Computed values

| compound | space group | functional | remark | highest optical phonon frequency at Γ [cm-1] |
|---|---|---|---|---|
| NiV2 | Fm-3m | PET-OMat-S (machine-learned potential) | without LO-TO splitting | 226 |